1. Ta$_{2}$SiO$_{7}$ (space group P2): r²SCAN+rVV10 density 6.52 g/cm³, energy above competing phases 19 meV/atom, cohesive energy 7.23 eV/atom
2. Y2CoSnO6 (space group P21/c): r²SCAN+U+rVV10 density 6.28 g/cm³, energy above competing phases 26 meV/atom
3. MnCrOF$_{2}$ (space group P1): r²SCAN+U density 4.13 g/cm³, energy above competing phases 101 meV/atom
4. titanium tantalum carbide (Ti$_{2}$TaC) (space group C2/m): r2SCAN density 8.38 g/cm³, energy above competing phases 61 meV/atom, cohesive energy 6.74 eV/atom, states at Fermi level 0.87 per eV per atom